DFT results

Formula & Space group & Method & Remark & E$_{mix}$ (ref. Sr$_{4}$PbSe$_{5}$ and Sr$_{4}$PbTe$_{5}$, both I4/m) [meV/atom] \\
\hline
Sr$_{4}$PbTe$_{3}$Se$_{2}$ & Cm & DFT-HSE06 & doubtful: it includes the strain energy of another functional's geometry & 17.46 \\
Sr$_{4}$PbTe$_{4}$Se & Cm & DFT-HSE06 & doubtful: it includes the strain energy of another functional's geometry & 11.52 \\